When tricarbonyl(trimethylenemethane)ruthenium adsorbed on a full inhibitor layer of acetic acid (bound by AcOH + OH* → C2H3O2* + H2O; 3.4 per nm²) on amorphous SiO₂ surface bearing 4.1 OH groups per nm² (1.45 nm² supercell, gas pressure 10 Pa) is calculated with transition-state theory on ωB97M-V//r²SCAN+rVV10 (remark: not checked against measurements; one patch of a glass that a learned potential made; the slab has a lower form; with estimated vibrations), the log10 of the fractional coverage of physisorbed or chemisorbed intact molecules in equilibrium with the gas at 250 °C, not counting reactions is -8.1.